AlIn2Hf9 in P4/mmm, no. 123, neutral H at an interstitial site, 24-atom cell, chemical potentials of the pure elements by r2SCAN -> formation energy -0.67 eV
HfAuAl in P-6m2, neutral Au-on-Hf antisite, 36-atom cell, from the pure elements by PBEsol -> formation energy 1.31 eV